DFT results

formula & symmetry & method & result \\
\hline
tetragonal RhMgLaGe$_2$ & I-4m2, no. 119 & r2SCAN & states at the Fermi level per eV per atom of its element (La 5d) 0.55; states at the Fermi level per eV per atom of its element (La 4f) 0.051; states at the Fermi level per eV per atom of its element (Rh 4d) 0.55; states at the Fermi level per eV per atom of its element (Ge 4s) 0.022; states at the Fermi level per eV per atom of its element (Ge 4p) 0.23 \\
orthorhombic Al$_3$Ni$_5$ & Cmmm, no. 65 & r2SCAN & states at the Fermi level per eV per atom of its element (Ni 3d) 0.53; states at the Fermi level per eV per atom of its element (Al 3p) 0.26 \\
triclinic Ti$_{13}$Se$_{24}$ & P-1, no. 2 & r2SCAN & states at the Fermi level per eV per atom of its element (Ti 3d) 0.96; states at the Fermi level per eV per atom of its element (Se 4p) 0.089 \\
rhombohedral Ni$_2$Co$_7$Hf$_3$ & R-3m, no. 166 & r2SCAN & states at the Fermi level per eV per atom of its element (Hf 5d) 0.44; states at the Fermi level per eV per atom of its element (Co 3d) 0.54; states at the Fermi level per eV per atom of its element (Ni 3d) 0.28 \\
rhombohedral Al$_7$Ga$_{12}$Zn & R-3, no. 148 & r2SCAN & states at the Fermi level per eV per atom of its element (Zn 3d) 0.018; states at the Fermi level per eV per atom of its element (Ga 4s) 0.11; states at the Fermi level per eV per atom of its element (Ga 4p) 0.27; states at the Fermi level per eV per atom of its element (Al 3p) 0.22 \\
monoclinic Ti$_5$HfN$_6$ & C2/m, no. 12 & r2SCAN & states at the Fermi level per eV per atom of its element (Hf 5d) 0.26; states at the Fermi level per eV per atom of its element (Ti 3d) 0.78; states at the Fermi level per eV per atom of its element (N 2p) 0.11 \\
Y4RhPt3 & Pmm2 & r2SCAN & states at the Fermi level per eV per atom of its element (Y 4d) 0.84; states at the Fermi level per eV per atom of its element (Rh 4d) 0.31; states at the Fermi level per eV per atom of its element (Pt 5d) 0.15 \\
ZrTa3Ru4 & Pmmm & r2SCAN & states at the Fermi level per eV per atom of its element (Zr 4d) 0.59; states at the Fermi level per eV per atom of its element (Ta 5d) 0.78; states at the Fermi level per eV per atom of its element (Ru 4d) 0.65 \\
tetragonal Ga$_4$Zn$_3$CuY$_2$ & P-4m2, no. 115 & r2SCAN & states at the Fermi level per eV per atom of its element (Y 4d) 0.65; states at the Fermi level per eV per atom of its element (Cu 3d) 0.11; states at the Fermi level per eV per atom of its element (Zn 3d) 0.016; states at the Fermi level per eV per atom of its element (Ga 4s) 0.039; states at the Fermi level per eV per atom of its element (Ga 4p) 0.31 \\
tetragonal ordered Ba$_{0.8}$Sr$_{0.2}$Ag & P4/mmm, no. 123 & r2SCAN & states at the Fermi level per eV per atom of its element (Ba 5d) 1.27; states at the Fermi level per eV per atom of its element (Sr 4d) 0.93; states at the Fermi level per eV per atom of its element (Ag 4d) 0.036 \\
monoclinic Ni$_3$Te$_4$ & C2/m, no. 12 & r2SCAN & states at the Fermi level per eV per atom of its element (Ni 3d) 0.56; states at the Fermi level per eV per atom of its element (Te 5s) 0.034; states at the Fermi level per eV per atom of its element (Te 5p) 0.44 \\
Pd2SnGe & Pmc21 & r2SCAN & states at the Fermi level per eV per atom of its element (Pd 4d) 0.17; states at the Fermi level per eV per atom of its element (Sn 5s) 0.064; states at the Fermi level per eV per atom of its element (Sn 5p) 0.26; states at the Fermi level per eV per atom of its element (Ge 4s) 0.093; states at the Fermi level per eV per atom of its element (Ge 4p) 0.27 \\
Zr2Zn2In & Cmmm & r2SCAN & states at the Fermi level per eV per atom of its element (Zr 4d) 0.83; states at the Fermi level per eV per atom of its element (Zn 3d) 0.016; states at the Fermi level per eV per atom of its element (In 5s) 0.010; states at the Fermi level per eV per atom of its element (In 5p) 0.24 \\
tetragonal Co$_5$VMg$_2$B$_2$ & P4/mbm, no. 127 & r2SCAN & states at the Fermi level per eV per atom of its element (V 3d) 0.22; states at the Fermi level per eV per atom of its element (Co 3d) 0.32; states at the Fermi level per eV per atom of its element (B 2p) 0.14 \\
orthorhombic Sn$_7$Cu$_2$La$_3$ & Cmmm, no. 65 & r2SCAN & states at the Fermi level per eV per atom of its element (La 5d) 0.50; states at the Fermi level per eV per atom of its element (La 4f) 0.14; states at the Fermi level per eV per atom of its element (Cu 3d) 0.098; states at the Fermi level per eV per atom of its element (Sn 5s) 0.064; states at the Fermi level per eV per atom of its element (Sn 5p) 0.31 \\
hexagonal Al$_3$Pd$_2$Mg & P6/mmm, no. 191 & r2SCAN & states at the Fermi level per eV per atom of its element (Pd 4d) 0.12; states at the Fermi level per eV per atom of its element (Al 3p) 0.30 \\
orthorhombic RhLaSi & Pnma, no. 62 & r2SCAN & states at the Fermi level per eV per atom of its element (La 5d) 0.20; states at the Fermi level per eV per atom of its element (La 4f) 0.034; states at the Fermi level per eV per atom of its element (Rh 4d) 0.22; states at the Fermi level per eV per atom of its element (Si 3p) 0.16 \\
K3Ba3IrO8 & R-3m & r2SCAN & states at the Fermi level per eV per atom of its element (Ba 5d) 0.047; states at the Fermi level per eV per atom of its element (Ir 5d) 1.94; states at the Fermi level per eV per atom of its element (O 2p) 0.87 \\
orthorhombic RhScSi & Pnma, no. 62 & r2SCAN & states at the Fermi level per eV per atom of its element (Sc 3d) 0.46; states at the Fermi level per eV per atom of its element (Rh 4d) 0.26; states at the Fermi level per eV per atom of its element (Si 3p) 0.23 \\
hexagonal AlAuCuMg$_3$Y$_3$ & P-6, no. 174 & r2SCAN & states at the Fermi level per eV per atom of its element (Y 4d) 1.01; states at the Fermi level per eV per atom of its element (Cu 3d) 0.049; states at the Fermi level per eV per atom of its element (Au 5d) 0.055; states at the Fermi level per eV per atom of its element (Al 3p) 0.53 \\
monoclinic InSrSi & C2/m, no. 12 & r2SCAN & states at the Fermi level per eV per atom of its element (Sr 4d) 0.37; states at the Fermi level per eV per atom of its element (In 5s) 0.050; states at the Fermi level per eV per atom of its element (In 5p) 0.31; states at the Fermi level per eV per atom of its element (Si 3p) 0.20 \\
tetragonal Rh$_2$NiNb & P4/mmm, no. 123 & r2SCAN & states at the Fermi level per eV per atom of its element (Nb 4d) 0.18; states at the Fermi level per eV per atom of its element (Ni 3d) 0.53; states at the Fermi level per eV per atom of its element (Rh 4d) 0.38 \\
cubic Ti$_3$Si & Pm-3m, no. 221 & r2SCAN & states at the Fermi level per eV per atom of its element (Ti 3d) 0.90; states at the Fermi level per eV per atom of its element (Si 3p) 0.30 \\
monoclinic Sn$_4$PtPdLa$_2$ & Pm, no. 6 & r2SCAN & states at the Fermi level per eV per atom of its element (La 5d) 0.45; states at the Fermi level per eV per atom of its element (La 4f) 0.10; states at the Fermi level per eV per atom of its element (Pd 4d) 0.23; states at the Fermi level per eV per atom of its element (Pt 5d) 0.23; states at the Fermi level per eV per atom of its element (Sn 5s) 0.046; states at the Fermi level per eV per atom of its element (Sn 5p) 0.28 \\